{"compound": "C11H11N3O2S", "space_group": "P-1, No. 2", "method": "r2SCAN+rVV10", "G-modulus [GPa]": 4.3, "elastic modulus [GPa]": 11.5, "Poisson's coefficient ν": 0.35, "crystal density [g/cm^3]": 1.54, "bulk modulus under hydrostatic loading [GPa]": 11.9, "A^U": 3.4}
{"compound": "Ag2MgAlS4", "space_group": "I-4", "method": "r2SCAN", "4d orbital population per Ag atom (occupied states)": 9.7, "band center ε_4d − E_F of occupied Ag states [eV]": -3.10, "3p orbital population per Al atom (occupied states)": 1.6, "3p orbital population per S atom (occupied states)": 5.0, "band center ε_3p − E_F of occupied S states [eV]": -2.55}